beta-Si<sub>3</sub>N<sub>4</sub>, Si<sub>i</sub> center, C1 geometry, q = +2 by DFT (r2SCAN) → average Si–N bond length over 2 bonds to the defect Si 2.077 Å, net spin magnetic moment 0 μB